Simulation summary

Formula; Case; Functional; Remark; Number of contacts from film Sc to electrode Ru, normalized by interface area [per nm²]; d_min(Sc_film–Ru_electrode) [Å]; Mean contact distance d(Sc_film–Ru_electrode) [Å]
short-circuited Ru/wz-Al0.67Sc0.33N/Ru heterostructure with all layers (0001)-oriented; 10 cation planes thick, ordered alloy with zigzag chains of the rarer cation, hcp Ru strained to fit the film, abrupt single-domain model, at the interface that the polarization points away from; r²SCAN+rVV10; not checked against measurements; 13.3; 2.69; 3.13